Relaxed structures from a DFT study of interstitial In near the interface of amorphous HfO2 on amorphous InGaZn4O7

They can include metastable forms and reference structures, such as a clean host or a free molecule. Learned potentials proposed many of the starting structures, and made any amorphous part.

A periodic cell (Ga22Hf80In23O314Zn88, charge +2, net moment 1 μB), relaxed in HSE06:
527
Lattice="11 11 0 -11 11 0 0 0 26.5684" pbc="T T T"
O -6.613 8.605 0.139
O 4.403 8.588 0.114
O -0.037 18.11 0.549
O 2.955 6.454 0.646
O -0.05 7.11 0.556
O 2.948 17.484 0.66
In 1.53 2.509 0.826
O -4.23 8.951 0.923
O 6.772 8.957 0.932
O -1.288 9.488 0.894
In 1.475 13.512 0.87
O -1.276 20.493 0.886
Zn 0.167 21.792 1.042
Zn -3.659 7.087 1.11
Zn 0.148 10.786 1.063
Zn -3.646 18.098 1.117
O -4.837 5.535 1.316
O -4.825 16.547 1.321
O 1.304 4.461 1.438
Zn 2.871 8.359 1.426
O 1.882 9.966 1.404
Zn -5.087 12.783 1.441
Zn 5.915 12.772 1.437
Zn -8.14 8.368 1.454
O -9.139 9.963 1.494
O -5.82 10.966 1.533
O 5.166 10.962 1.52
O 1.326 15.471 1.491
In -3.018 10.491 1.59
In 7.991 10.491 1.584
O -0.106 1.589 1.996
Zn 4.429 6.027 1.976
O -0.128 12.575 2.034
Zn 4.422 17.023 1.978
Zn -0.831 7.912 2.188
Zn -7.67 11.055 2.157
Zn 3.319 11.058 2.154
Zn -0.82 18.918 2.188
O -3.173 12.417 2.302
O 7.839 12.42 2.278
Zn -5.462 9.136 2.518
Zn 5.534 9.138 2.519
O -8.345 12.867 2.453
O 2.63 12.858 2.483
O -5.574 14.223 2.606
O 5.409 14.215 2.59
Ga -1.676 2.355 2.739
O -2.097 4.112 2.672
Zn -4.076 4.356 2.692
O -2.092 15.116 2.686
Zn -4.067 15.373 2.702
O -2.569 7.229 2.784
Ga -1.694 13.354 2.771
O -2.556 18.234 2.787
O -6.771 7.803 2.88
O 4.218 7.805 2.871
Zn 1.48 5.163 3.185
Zn 1.488 16.172 3.235
O 3.458 5.411 3.599
O -3.952 9.944 3.583
O 7.049 9.948 3.579
O 3.47 16.414 3.623
Zn 1.001 1.838 3.695
O 0.12 6.492 3.657
Zn 0.991 12.848 3.732
In -7.252 14.214 3.727
In 3.745 14.204 3.733
O 0.123 17.499 3.667
O -0.739 9.161 3.925
O -0.733 20.165 3.922
O -7.012 10.572 4.015
O 3.973 10.575 4.012
In -1.948 5.685 4.113
In -1.943 16.696 4.126
O 1.734 3.519 4.413
Zn -2.785 8.648 4.41
Zn 8.219 8.665 4.427
Zn -5.22 11.229 4.391
Zn 5.772 11.206 4.403
O 1.742 14.523 4.449
O -1.027 1.875 4.482
O -1.038 12.878 4.509
O -3.897 4.87 4.613
Ga 3.605 7.033 4.604
O 2.182 8.35 4.58
O -3.894 15.878 4.625
Ga 3.624 18.048 4.601
O 2.19 19.346 4.595
Zn -0.864 10.94 4.715
Zn 10.141 10.941 4.712
Ga 0.403 7.936 4.775
Ga 0.405 18.946 4.779
O -5.985 13.074 5.037
O 5.022 13.067 5.037
O -9.718 11.306 5.086
O 1.27 11.3 5.099
Ga -8.265 10.028 5.17
Ga 2.726 10.025 5.17
Zn -4.636 14.367 5.476
Zn 6.369 14.36 5.474
O -2.714 7.181 5.664
O -5.947 7.389 5.702
O 5.042 7.383 5.695
O -2.712 18.188 5.67
Zn 1.052 4.674 5.883
O -0.95 4.951 5.853
Zn 1.051 15.673 5.922
O -0.947 15.955 5.867
Zn -1.428 3.051 6.077
Zn -4.47 6.143 6.06
O -2.105 10.437 6.11
O 8.9 10.422 6.103
Zn -1.434 14.059 6.098
Zn -4.474 17.152 6.065
O 2.379 6.083 6.219
O 2.377 17.086 6.27
O 5.998 10.834 6.393
O -4.997 10.862 6.388
Ga 1.191 1.348 6.636
O 0.089 7.932 6.582
O 0.084 18.931 6.582
Zn -5.639 8.993 6.736
Ga 1.191 12.336 6.655
O -3.236 13.43 6.744
O 7.772 13.417 6.727
Zn 5.315 8.959 6.798
Zn -6.332 12.327 6.773
Zn 4.676 12.306 6.768
O 0.47 2.991 6.916
O -7.71 9.505 6.888
O 3.265 9.494 6.89
Ga -3.322 11.521 6.937
Ga 7.676 11.503 6.928
O 0.461 13.975 6.934
O -5.646 15.503 6.88
O 5.376 15.52 6.88
In -1.529 6.553 7.306
Zn -0.834 9.565 7.329
In -1.535 17.561 7.32
Zn -0.822 20.568 7.35
O -8.149 12.135 7.406
O 2.861 12.123 7.406
Zn 3.714 5.322 7.453
Zn 2.013 7.674 7.534
Zn 3.72 16.305 7.46
Zn 1.985 18.666 7.546
O 0.131 0.287 7.707
O 0.14 11.264 7.724
O -3.346 5.519 7.985
O -3.376 16.532 7.973
O -4.66 8.347 8.347
O 6.279 8.342 8.399
In -4.42 14.672 8.405
In 6.606 14.656 8.397
Ga -8.343 10.466 8.469
Ga 2.663 10.457 8.485
O -5.776 13.046 8.516
O 5.252 13.034 8.497
Zn 0.639 3.904 8.702
O -0.317 5.593 8.74
O -1.64 8.397 8.721
O -3.314 11.266 8.746
O 7.702 11.267 8.736
Zn 0.64 14.89 8.716
O -0.325 16.572 8.741
O -1.618 19.399 8.737
O 3.504 6.879 8.76
O 3.496 17.907 8.838
O 2.597 4.163 8.922
O 1.491 9.068 8.892
O 2.609 15.155 8.877
O 1.47 20.087 8.859
Zn -7.696 13.367 9.209
Zn 3.329 13.365 9.19
Ga 0.256 0.939 9.43
Zn -6.37 8.369 9.435
Ga 0.254 11.922 9.447
In -4.253 6.456 9.584
Zn 4.556 8.323 9.62
O -6.811 10.261 9.599
O 4.194 10.254 9.62
Zn -5.264 11.538 9.589
Zn 5.749 11.531 9.591
In -4.282 17.504 9.564
O -0.303 2.607 9.808
In -3.324 9.351 9.789
In 7.701 9.366 9.787
O -8.95 11.781 9.833
O 2.053 11.794 9.826
O -0.307 13.592 9.82
O 5.352 15.912 10.009
O -5.648 15.949 10.065
In -0.13 8.923 10.213
In -0.083 19.953 10.27
In 3.297 5.56 10.42
O -0.885 10.869 10.373
O 10.129 10.908 10.386
Zn -2.758 12.347 10.414
Zn 8.28 12.373 10.412
O -3.667 14.113 10.382
O 7.392 14.145 10.389
In 3.309 16.517 10.405
Ga -0.737 5.923 10.467
Ga -0.727 16.944 10.466
O -4.939 7.979 10.832
O -2.58 17.127 10.83
O -2.581 6.119 10.884
O 6.221 8.057 10.902
O 4.074 13.122 11.029
O 0.449 7.168 11.105
O -4.119 10.989 11.083
O 6.925 11.028 11.077
O -6.976 13.123 11.066
O 0.527 18.14 11.065
Zn -5.471 14.368 11.341
Zn 5.59 14.362 11.32
O -2.102 8.88 11.479
In -7.674 11.003 11.532
In 3.335 11.036 11.525
Zn -2.595 15.277 11.536
O -2.029 19.908 11.462
O 3.699 7.341 11.573
Zn -2.577 4.279 11.653
O -0.557 4.572 11.726
O -0.594 15.578 11.736
Zn -0.239 2.638 11.761
Zn -0.24 13.645 11.766
O -9.401 9.836 11.96
O 1.591 9.942 12.002
O 2.305 15.623 12.043
Zn 1.996 8.069 12.111
O 3.705 17.91 12.074
O 2.389 4.74 12.155
Zn -1.551 10.614 12.222
Zn 9.441 10.647 12.237
Zn 2.048 18.982 12.151
O -1.924 12.599 12.26
O 9.088 12.629 12.304
Zn 2.72 2.73 12.401
Zn 2.776 13.71 12.409
Zn -2.817 18.448 12.427
Zn -2.704 7.381 12.534
Ga -5.819 7.95 12.515
Ga 5.14 8.053 12.515
O -6.303 9.72 12.562
O 4.731 9.845 12.62
Zn -4.656 10.772 12.925
Zn 6.408 10.848 12.917
O 1.015 1.866 12.984
O 1.016 12.931 13.015
Zn 0.641 16.462 13.005
Zn 0.566 5.508 13.07
O 5.184 15.027 13.125
O -5.914 14.98 13.183
O -4.479 7.044 13.428
O 6.45 7.057 13.38
O -7.267 11.918 13.479
O 3.702 12.029 13.457
O -2.89 15.085 13.467
Zn 3.574 16.192 13.496
O -2.806 4.143 13.589
O 1.443 7.187 13.747
Zn -9.958 10.873 13.699
Zn 1.057 10.917 13.713
Zn 3.425 4.984 13.827
O -4.492 12.598 13.784
O 6.576 12.648 13.795
Ga -2.777 13.244 13.8
O -1.547 17.725 13.757
O 1.36 18.148 13.771
O -1.433 6.696 13.875
O -0.795 10.012 13.89
Ga 8.298 13.314 13.872
Zn -4.621 16.132 13.89
O -0.813 20.997 13.902
Zn -4.516 5.086 14.047
Zn -0.244 8.159 14.3
O -3.849 9.608 14.305
O 7.154 9.631 14.261
Zn -0.305 19.116 14.29
O 2.908 3.143 14.43
O 2.999 14.286 14.428
Zn -6.931 10.276 14.619
Zn 4.064 10.336 14.594
O -0.053 4.316 14.652
O 4.459 8.2 14.656
Hf -6.215 13.211 14.708
Hf 4.841 13.281 14.655
O -0.021 15.352 14.723
O -6.476 8.289 14.786
O -8.838 9.744 14.918
Hf 1.068 2.67 15.01
O 2.198 9.804 14.951
Hf 1.198 13.73 14.978
Hf -1.891 16.23 15.048
O -1.732 12.539 15.134
O 9.336 12.581 15.203
O 3.269 16.857 15.294
Hf -1.7 5.308 15.359
Hf 2.564 7.759 15.424
Hf -2.251 10.361 15.369
Hf 8.707 10.367 15.365
Hf 2.578 18.769 15.384
O 3.033 5.781 15.538
Hf -4.481 7.901 15.501
Hf 6.437 7.88 15.483
O -3.822 16.903 15.521
O -10.058 11.834 15.628
O 0.975 11.935 15.644
O -3.716 5.962 15.652
O 4.767 11.754 16.01
O 5.238 14.834 15.975
O 0.617 8.046 16.131
O -2.507 8.393 16.102
O 8.373 8.415 16.103
O -6.231 11.682 16.06
O -5.959 14.781 16.053
O -2.848 14.765 16.175
O 0.595 18.95 16.162
O -2.758 3.814 16.271
O -3.481 11.495 16.549
O 7.529 11.514 16.543
O -0.783 10.104 16.678
O -0.808 20.999 16.677
O 1.804 3.288 16.82
O 1.926 14.42 16.849
O -1.281 17.118 16.75
O 5.798 9.158 16.941
Hf -9.731 10.243 16.896
Hf 1.298 10.307 16.88
O -5.723 6.47 17.042
O 5.405 6.62 17.009
Hf 3.595 15.8 17.009
O -1.152 6.072 17.145
O -5.1 9.05 17.072
In 0.68 16.426 17.054
Hf 3.347 4.625 17.208
O -8.125 8.734 17.199
O 2.88 8.761 17.218
Hf -2.31 13.077 17.163
Hf 8.748 13.095 17.245
Hf -4.409 15.738 17.327
Hf -4.343 4.724 17.41
Hf -1.06 19.079 17.414
Hf -0.92 8.085 17.463
Hf -5.16 11.045 17.696
Hf 5.829 11.106 17.658
O -0.594 14.724 17.999
O -0.748 3.522 18.102
O -9.105 11.648 18.115
O 1.931 11.728 18.109
Hf -6.547 7.916 18.206
Hf 4.483 7.948 18.194
O -0.849 1.03 18.311
O -3.708 13.904 18.33
O 7.256 13.881 18.342
O 3.016 6.245 18.398
O -0.903 12.188 18.353
O 3.002 17.201 18.405
Hf 0.901 2.297 18.526
O 4.894 15.217 18.479
O -6.081 15.292 18.504
Hf 0.904 13.301 18.602
O 0.314 9.421 18.659
O -3.28 16.835 18.671
O 0.337 20.213 18.697
O -3.302 5.855 18.758
O -2.251 8.678 18.925
O -2.302 19.681 18.921
O -6.323 9.892 18.982
O 4.747 9.892 18.967
O -3.51 11.265 19.014
O 7.474 11.306 19.005
O 0.159 17.386 18.995
O 2.35 3.819 19.184
Hf -1.425 5.131 19.217
O -5.861 12.492 19.221
O 5.073 12.497 19.213
Hf -1.553 16.036 19.348
O 0.329 6.867 19.366
O 2.224 14.767 19.398
Hf -1.636 10.611 19.589
Hf 9.315 10.621 19.598
O -5.387 7.427 19.844
O 5.641 7.445 19.855
Hf 1.849 5.674 20.136
Hf 4.155 14.227 20.088
Hf -6.77 14.269 20.109
Hf 1.789 16.613 20.22
Hf -3.344 7.695 20.303
Hf 7.65 7.727 20.346
Hf -3.797 12.95 20.318
Hf 7.178 13.003 20.323
O -2.373 3.676 20.398
Hf 1.059 8.754 20.388
O -2.353 14.55 20.422
O 0.605 2.057 20.524
Hf 1.139 19.958 20.488
O 2.394 10.29 20.59
O -8.593 10.451 20.635
Hf -6.622 11.007 20.585
Hf 4.352 10.967 20.566
O 0.578 12.955 20.572
O 2.729 7.546 20.726
O 2.656 18.572 20.683
O -0.067 4.691 20.756
O 8.956 12.157 20.837
O -2.013 6.426 20.944
O -2.042 12.08 20.893
O -0.127 15.662 20.884
O -2.059 17.39 20.966
O -0.13 10.315 21.077
O -5.061 14.414 21.123
O 5.864 14.411 21.117
O -0.16 21.423 21.064
O 3.318 12.65 21.191
O -7.625 12.736 21.17
O 3.568 16.005 21.225
O 3.55 4.933 21.252
O -2.655 9.502 21.286
O 8.353 9.528 21.289
O 6.152 11.527 21.43
O -4.836 11.523 21.466
Hf -1.03 2.768 21.586
Hf -6.311 7.359 21.685
Hf 4.698 7.386 21.708
Hf -1.018 13.68 21.691
O -6.292 9.437 21.884
O 4.719 9.451 21.903
Hf 1.582 11.685 21.88
Hf -9.406 11.88 21.892
O -0.024 18.937 21.983
O -0.024 7.959 22.079
O -4.303 7.973 22.169
O 6.712 8.01 22.193
O 1.404 5.877 22.357
O 1.401 16.888 22.358
Hf -0.797 5.914 22.5
O 5.785 5.884 22.628
Hf -0.819 16.879 22.552
O -5.258 5.876 22.655
Hf -4.412 10.018 22.737
Hf 6.587 10.066 22.744
O -3.121 13.534 22.716
O 7.853 13.539 22.67
O 1.679 3.092 22.903
Hf -1.114 9.839 22.876
Hf -1.079 20.869 22.878
O -0.167 1.161 22.993
O -9.492 9.703 22.961
O 1.62 9.71 23.045
O -0.166 12.13 22.986
O 1.734 14.231 22.993
Hf -4.461 15.062 23.007
Hf 6.533 15.059 22.975
O -0.713 3.95 23.223
Hf 2.876 4.553 23.169
Hf 2.962 15.648 23.186
O -0.709 14.919 23.291
O -2.734 5.487 23.44
O 3.605 7.315 23.4
O 3.564 18.259 23.365
Hf 1.543 18.686 23.432
Hf 1.572 7.683 23.462
O -2.727 16.469 23.472
O -2.723 10.86 23.573
O 8.304 10.885 23.567
O -6.389 14.467 23.636
O 4.626 14.461 23.645
O -8.49 11.89 23.746
O -2.157 8.242 23.783
O 2.348 11.97 23.819
O -2.109 19.236 23.767
Hf -3.9 7.068 24.113
Hf -3.877 18.085 24.111
O 5.744 11.582 24.222
O -5.271 11.584 24.258
Hf 0.453 2.485 24.539
O -0.033 6.722 24.483
O -4.945 8.884 24.509
O 6.105 8.9 24.518
Hf 0.554 13.447 24.535
O -0.02 17.725 24.474
Hf -3.232 12.479 24.682
Hf 7.736 12.495 24.67
O 2.457 5.654 24.837
O -0.238 9.676 24.77
O -0.223 20.695 24.781
Zn -1.9 4.17 24.918
Hf -6.91 12.85 24.871
Hf 4.058 12.861 24.87
O 2.466 16.661 24.884
Hf -9.15 10.43 24.978
Hf 1.841 10.4 25.05
O -3.82 14.549 25
O 7.168 14.573 24.965
Zn -1.861 15.089 24.971
O -1.492 2.111 25.16
O 5.618 6.1 25.245
O -1.451 13.063 25.154
O 2.168 19.426 25.233
O -5.411 6.112 25.259
O 2.131 8.37 25.296
O 2.371 2.917 25.51
Hf 3.917 7.124 25.477
Hf -7.099 7.157 25.48
O 2.414 13.897 25.614
O -0.048 4.136 25.739
Hf -1.147 8.09 25.657
Hf -1.133 19.102 25.66
O -7.343 11.026 25.813
O 3.684 11.001 25.752
O 0.001 15.077 25.794
O -2.808 6.986 25.911
O -2.799 18.022 25.916
O 0.835 0.894 26.025
Hf -5.445 10.167 26.094
Hf 5.57 10.16 26.084
O 0.831 11.879 26.072
O -3.717 11.366 26.332
O 7.293 11.362 26.314
Zn -5.093 15.391 26.285
Zn 5.894 15.387 26.271
Hf 1.092 5.652 26.394
O -5.914 13.604 26.407
O 5.13 13.571 26.373
Hf 1.105 16.627 26.431
